Computed values

Ta(NtBu)(NEt2)3 adsorbed on bare Mo(110), coverage 0.65 × 10¹⁴ cm⁻², molecular state
functional: vdW-DF2
shortest bond from adsorbate Ta to surface Mo: 2.80 Å